r²SCAN+rVV10 run on face-centered cubic Al (111)/SiO2 (110) [I-42d] interface finished: minimum atom–atom distance between film and substrate = 1.76 Å
r²SCAN+rVV10 run on Cmc21 Gd3GaO6(110) on P3121 GeO2(10-10) finished: minimum atom–atom distance between film and substrate = 1.72 Å
r²SCAN+rVV10 run on P4/mmm SrNb4O6(001) on P63/mmc CaIn2P2(10-10) finished: minimum atom–atom distance between film and substrate = 2.19 Å, interface dipole barrier = -1.47 eV
r²SCAN+rVV10 run on hexagonal Pt2Si3 (0001)/hexagonal NiSb (0001) interface finished: minimum atom–atom distance between film and substrate = 2.32 Å, work function difference (Pt2Si3 minus NiSb) = -0.155 eV